Simulation summary

| Crystal | Space group | Functional | Formation energy per atom [eV/atom] |
|---|---|---|---|
| Cs₂Tl₃I₅ | C2/m, no. 12 | HSE06 | -1.17 |